When Ti3TaO8 [Immm] is calculated with PBE, the magnetic moment is 0.07 Bohr magnetons per atom.

We ran PBE on Sr2ZrRuO6 [C2/m] (+1.5% uniaxial strain along [100]) and found that its magnetic moment is 0.20 Bohr magnetons per atom.

When Ti4FeS8 [F-43m] is calculated with WC, the magnetic moment is 0.20 Bohr magnetons per atom.

When ZrAlFe4 [Pmma] (magnetic moments reversed on every other (110) plane) is calculated with PBEsol, the magnetic moment is 0.00 Bohr magnetons per atom.

When VSSe [P3m1] is calculated with LDA (remark: doubtful), the magnetic moment is 0.00 Bohr magnetons per atom.

We ran PBE+U on K2In2Cr2O7 [P-3m1] and found that its magnetic moment is 0.00 Bohr magnetons per atom.

When HfTi2VO8 [Pm] is calculated with BLYP, the magnetic moment is 0.08 Bohr magnetons per atom.

We ran PBE on CoCu3Al5 [P2/m] (at a pressure of 6 GPa) and found that its magnetic moment is 0.02 Bohr magnetons per atom.